Computed values

## 2D heterojunction of monolayer WSe2 and polar α-In2Se3-structured monolayer In2S3, 2×2 on √3×√3 cells, rotated by 30°, the polar layer strained to fit, the polar layer's dipole away from WSe2, which lies on its sixfold side
r2SCAN+rVV10 results
remark: not checked against measurements; rough, as the gap is nearly or fully closed
valence band edge of WSe2 relative to the vacuum below the polar layer: -3.952 eV
conduction band offset (WSe2's edge minus the polar layer's): 1.677 eV
conduction band edge of WSe2 relative to the vacuum below the polar layer: -2.257 eV